DFT results

transition state of the gas-phase silylation Al(CH3CH(CH3)O)(CH3)2 + SiH4 → Al(SiH3)(CH3)2 + CH3CH(CH3)OH, on the singlet potential energy surface | ωB97X-D3(BJ) | imaginary-mode wavenumber (magnitude) 1303 cm^-1 | Al···H separation in the additional bonding contact between the reactants 1.84 Å | Mayer bond index of the additional Al–H bond joining the two reactants 0.15 | Hirshfeld fragment charge (first reactant) 0.03 e